Computed values

When the (110) surface plane of cubic O4 Sn1 Sr3 (I-43m) is calculated with r2SCAN, the surface energy is 0.8 J/m^2.
We ran r2SCAN on the (014) surface of CdZnSb4 (P212121) and found that its surface energy is 0.4 J/m^2.
When the (211) surface of Sc2Mg2O (Fd-3m) is calculated with r2SCAN+rVV10, the surface energy is 1.3 J/m^2.
We ran r2SCAN on the (10-1) surface plane of monoclinic Ba3 H2 Si4 (C2/c) and found that its surface energy is 0.4 J/m^2.
We ran r2SCAN+rVV10 on the (10-10) surface plane of rhombohedral Cl1 F1 O3 (R3m) and found that its surface energy is 0.1 J/m^2.
We ran r2SCAN+rVV10 on the (0001) surface plane of hexagonal Cs1 K2 P1 (P63mc) (a different cut) (remark: may be polar) and found that its surface energy is 0.4 J/m^2.
We ran r2SCAN on the (10-12) surface plane of hexagonal Cl1 F3 Sr1 (P-6m2) (remark: perhaps lowered by a distortion) and found that its surface energy is 0.4 J/m^2.
When the (001) surface of Sr2Hg2Nb3O10 (I4/mmm) is calculated with r2SCAN+rVV10, the surface energy is 0.4 J/m^2.
When the (10-2) surface plane of monoclinic B6 Nb5 Ni2 Tc1 (Cm) (non-spin-polarized) is calculated with r2SCAN, the surface energy is 3.4 J/m^2.
When the (0001) surface plane of rhombohedral B1 S1 Zr2 (R-3m) is calculated with r2SCAN, the surface energy is 1.5 J/m^2.
We ran r2SCAN+rVV10 on the (110) surface plane of orthorhombic Cs1 Cu1 Mg1 Te3 (Cmcm) (remark: perhaps lowered by a distortion) and found that its surface energy is 0.2 J/m^2.
We ran r2SCAN on the (100) surface of AlCrP2O2N4 (Cm) and found that its surface energy is 0.9 J/m^2.
When the (11-22) surface plane of trigonal As1 Ga1 O6 Sn1 (P312) is calculated with r2SCAN, the surface energy is 1.4 J/m^2.
We ran r2SCAN on the (0001) surface of Cu4ZnS5 (P3m1) and found that its surface energy is 0.2 J/m^2.
When the (010) surface plane of monoclinic Ba2 Pb1 S6 Sc2 (C2/c) is calculated with r2SCAN, the surface energy is 0.5 J/m^2.
When the (210) surface plane of cubic Hf3 Ni2 Ti1 (Fd-3m) (non-spin-polarized) is calculated with r2SCAN, the surface energy is 2.2 J/m^2.
When the (221) surface of KSrNi2H6 (Fm-3m) is calculated with r2SCAN (remark: perhaps lowered by a distortion), the surface energy is 0.7 J/m^2.
We ran r2SCAN+U on the (010) surface plane of FeVO4-IV and found that its surface energy is 0.7 J/m^2.
When the (211) surface plane of cubic Ge3 La4 (I-43d) is calculated with r2SCAN, the surface energy is 1.0 J/m^2.
We ran r2SCAN+rVV10 on the (100) surface plane of orthorhombic Cs4 F10 Na2 O2 Y2 (Fmmm) and found that its surface energy is 0.4 J/m^2.
We ran r2SCAN+U on the (110) surface plane of tetragonal Cu2 O5 Si2 (I4/mmm) and found that its surface energy is 0.1 J/m^2.
When the (211) surface plane of tetragonal B2 Ir1 Ta2 (P4/mbm) is calculated with r2SCAN, the surface energy is 2.9 J/m^2.
We ran PBEsol on the (101) surface plane of orthorhombic B1 C1 Mo1 Sc1 (Cmcm) and found that its surface energy is 2.0 J/m^2.
When the (010) surface plane of monoclinic Ga1 O6 Sb3 (P21/c) is calculated with r2SCAN+rVV10, the surface energy is 0.4 J/m^2.